Calculated properties

compound; space group; case; method; specific surface energy [J/m^2]
Zn₄CuAu₂(0001) surface; R3̄m; 6.8 Å film; PET-OMat-S (machine-learned potential); 0.76
Ti2MoCu; P4/mmm; (110) surface, 6.7 Å film; PET-MAD-S 1.6 (machine-learned potential); 2.36
AlZr₄C₂Sb(112̄0) surface; P6̄m2; 5.0 Å film; r2SCAN; 1.89
CaPtP; P-6m2; (11-20) surface, 10.0 Å film; SevenNet-l3i5 (machine-learned potential); 0.88
SnZn₅Sc₆(0 1 0) surface; Cmmm; 7.1 Å film; r2SCAN+rVV10; 1.63
AlFeRuTi(1 1 0) surface; F4̄3m; 6.3 Å film; PBEsol; 2.62
ordered In₀.₇₅Ga₀.₂₅P(1 0 0) surface; I4̄2m; 8.7 Å film; PET-OMat-S (machine-learned potential); 0.85
LaAu2ZnAl; I-4m2; (100) surface, 6.3 Å film; PET-OMAD-S (machine-learned potential); 1.10